First-principles data

[r2SCAN+rVV10] H/Ge(100)-(2×1) with H-Ge-Ge-H dimers, etch step (*Ge)2(*GeH)GeH + N2O(g) → (*Ge)2GeH-O-*GeH + N2(g) (N2O inserting O into the Ge-Ge dimer bond), 1.28 nm² cell: Ge-O distance at the transition state (a bond that the reaction forms, shorter of two) = 2.34 Å, Ge-O distance at the transition state (a bond that the reaction forms, longer of two) = 3.53 Å, Ge-Ge distance at the transition state (a bond that the reaction breaks) = 3.07 Å, O-N distance at the transition state (a bond that the reaction breaks) = 1.23 Å, lower bound on the transition state's imaginary frequency = 267 cm-1